formula, symmetry, case, method, remark, theoretical bandgap energy [eV], expt.
ilmenite-type zinc metagermanate, R3̄, "under biaxial strain of -2.25% in the (112̄0) plane, other dimensions fixed", r²SCAN, -, 3.45, -
tungsten hemiboride, I4/mcm, -0.75% axial strain in the [001] direction, HSE06, -, 0.00, "unstrained W2B (I4/mcm): band gap = 0 eV (a metal, no gap)"
BaSnV₂O₈, P3̄m1, -, HSE12, -, 5.32, -
CsIrS₂, R3m, -, HSE06, -, 2.35, -
Br₃F, Cmc2₁, pressure: 2 GPa, sX-LDA, -, 2.31, -
BaAg₂AlSe₄, I222, -, HSEsol, -, 0.00, -
Si₂H₄O₂SSe, Pc, -, r²SCAN+rVV10, -, 3.46, -
Ga2Sb4P5As, P3m1, on the lattice of Ga2Al4P5As, PBEsol, -, 0.00, -
Sr₂HfRuO₆, C2/m, pressure: 10 GPa, vdW-DF2, -, 0.00, -
Mg₂ZrSnO₆, R3, -, WC, -, 3.98, -
Zr2AgNi3In2, P-4m2, +3% uniaxial strain along [001], r²SCAN, -, 0.00, -
TaTiSi₄, P2/c, ε_biax = -1.5% in the (100) plane, HSE06, -, 0.00, -
Li₂InGaSSe₃, P1, -, HSE06, -, 3.03, -
RhSn, Pnma, -, PBEsol, -, 0.00, -
ScGa₂AlN₄, Pm, pressure: 6 GPa, PBEsol, -, 2.97, -
CO2, Pbcn, -, M08-SO, -, 10.76, -
HfZr2S2Te3Se, Cm, Cm order with 38% unlike pairs, r²SCAN, -, 0.00, -
SnZr₂Te₃Se₃, P3m1, -, HSEsol, -, 0.00, -
BaMgAg₂Ta₂O₈, P3̄, -, HSE06, -, 3.86, -
V₂Mn₃CoPb₂, R3m, -, PBEsol, -, 0.00, -
Te₂SeSO₈, Cm, "[010] axis strained by +1%, remaining dimensions unchanged", TASK, -, 3.80, -
Sr₂La₂ZnW₂O₁₂, R3̄m, -, HSE06, -, 4.38, -
AlB₄NSb₄, R3m, pressure: 5 GPa, rSCAN, -, 0.00, -
NaSO₄, P1̄, -, MVS, -, 4.93, -
trigonal elemental selenium, P3₁21, +1.5% axial strain in the [112̄0] direction, MS2, -, 1.23, "unstrained Se (grey (trigonal), P3121): band gap = 1.8 eV"
URh2Si2, I4/mmm, +1.2% biaxial strain in the (110) plane, HSE06, -, 0.00, -
MgGa2SSe3, P1, -, PBEsol, -, 1.98, -
C₄H₁₂Br₄FeP, F4̄3m, ε_biax = -1% in the (001) plane, rVV10, -, 0.95, -
YCr₂AlO₆, R3, ordered R3 structure with 12% unlike-atom pairs, HSEsol, not the ground state, 4.06, -
HfSn₂S₂Te₂Se₂, C2/m, -, HSE06+D3(BJ), -, 0.00, -
C₆F₄I₂, P2₁/c, pressure: 1 GPa, rVV10, -, 2.61, -
Rb2Na3Br5, C2/m, +0.5% uniaxial strain along [001], HSE06, -, 5.18, -